First-principles data

one N atom replacing one O atom in a-InGaZnO4 at a reduced density of 4.75 g/cm³, oxygen site, original nearest neighbors: Zn 2.06 Å, In 2.07 Å, In 2.09 Å by r2SCAN (remark: a learned potential made the glass; not checked against measurements, and a related check on crystals missed; one site in one model) → transition level ε(-/+) measured from the VBM 0.37 eV
clean Si(001)-2×1, reaction SiHCl(g) → SiHCl* (addition to dangling bonds; the Si atom bridges the two sites) at neighbouring atoms of two dimers in one row (bare Si and bare Si), 2.36 nm² cell by rev-vdW-DF2//r2SCAN+rVV10 (remark: not checked against measurements; a state with two lone dangling bonds may have a lower, spin-polarized form) → reaction energy from separated reactants to product -2.72 eV
aluminum nitride AlN, Si–Si complex (SiAl–SiAl), lowest-energy structure taken separately for each charge by DD-r2SCAN (remark: the pair may not be bound; not checked against measurements) → transition level ε(0/2+) measured from the VBM 5.44 eV, ∂(ε(+2/0) − E_VBM)/∂P 21 meV/GPa, pressure dependence of the (+2/0) level depth below EC, d(EC − ET)/dP 22 meV/GPa
cleavage of chlorine from surface-bound AlH(CH3)2Cl, with AlH(CH3)2 and Cl both staying adsorbed, on Al3Ta(110) terminated by aluminum by harmonic transition-state theory on rev-vdW-DF2 (remark: this method missed its lab check on barriers) → log10(k1/s⁻¹), forward step, T = 200 °C 7.6, log10(k1/s⁻¹), forward step, T = 300 °C 8.4, log10(k1/s⁻¹), forward step, T = 400 °C 9.0, log10(k_rev/s⁻¹) at 300 °C, per site at unit coverages 7.9